At the RPBE//rev-vdW-DF2 level, the CH3O(ads) layer on TiSi2(131) (C54 phase, Si/Ti-term., a < b < c) (lateral cell area: 1.11 nm²) (remark: not checked against measurements; the surface itself rearranges) shows a mean formation energy per adsorbate (8.1 per nm², against CH4(g), H2O(g) and H2(g)) of 0.79 eV.
According to RPBE//rev-vdW-DF2, layer of C adatoms on the (111) surface of Rh (lateral cell area: 1.01 nm²) (remark: a forced packing, past saturation) has a mean formation energy per adsorbate (13.9 per nm², against CH4(g) and H2(g)) of 3.21 eV.
At the optB88-vdW//rev-vdW-DF2 level, CH3O(ads) on RhAl(110), mixed Al–Rh termination (lateral cell area: 1.01 nm²) (remark: not checked against measurements; the surface itself rearranges; at best metastable in rev-vdW-DF2; may be far too high, as forms that rebuild the surface were set aside) shows a mean formation energy per adsorbate (12.9 per nm², against CH4(g), H2O(g) and H2(g)) of 0.81 eV.
At the RPBE//rev-vdW-DF2 level, a SiCl overlayer on the Si-terminated (011) face of IrSi (b < a < c axis setting) (lateral cell area: 1.57 nm²) (remark: not checked against measurements; at best metastable in rev-vdW-DF2) shows a mean formation energy per adsorbate (8.9 per nm², against SiH4(g), HCl(g) and H2(g)) of -0.88 eV.
At the rev-vdW-DF2 level, an atomic Ni adlayer on nickel (111) (lateral cell area: 0.85 nm²) (remark: not checked against measurements; lies above a mixture of thinner and denser layers in rev-vdW-DF2) shows a mean formation energy per adsorbate (4.7 per nm², against Ni(s)) of 0.73 eV, a mean formation energy per adsorbate (7.1 per nm², against Ni(s)) of 0.58 eV, a mean formation energy per adsorbate (9.4 per nm², against Ni(s)) of 0.42 eV, a mean formation energy per adsorbate (11.8 per nm², against Ni(s)) of 0.35 eV, a mean formation energy per adsorbate (14.2 per nm², against Ni(s)) of 0.23 eV and a mean formation energy per adsorbate (16.5 per nm², against Ni(s)) of 0.14 eV.
According to RPBE//rev-vdW-DF2, an adlayer of Cp on Sc/Si-terminated ScSi(010) (axes c < a < b) (1.16 nm² cell) (remark: not checked against measurements) has a mean formation energy per adsorbate (0.9 per nm², against CH4(g) and H2(g)) of 5.32 eV, a mean formation energy per adsorbate (1.7 per nm², against CH4(g) and H2(g)) of 5.34 eV, a mean formation energy per adsorbate (2.6 per nm², against CH4(g) and H2(g)) of 5.64 eV, a mean formation energy per adsorbate (3.4 per nm², against CH4(g) and H2(g)) of 5.81 eV, a mean formation energy per adsorbate (4.3 per nm², against CH4(g) and H2(g)) of 6.39 eV and a mean formation energy per adsorbate (5.2 per nm², against CH4(g) and H2(g)) of 6.78 eV.
According to RPBE//rev-vdW-DF2, CH3C/Mo(110) (lateral cell area: 1.12 nm²) (remark: a forced packing, past saturation) has a mean formation energy per adsorbate (11.6 per nm², against CH4(g) and H2(g)) of 2.85 eV.
At the rev-vdW-DF2 level, an adlayer of Cp on Si-terminated PtSi(011) (axes b < a < c) (1.58 nm² cell) (remark: not checked against measurements) shows a mean formation energy per adsorbate (5.1 per nm², against CH4(g) and H2(g)) of 5.19 eV.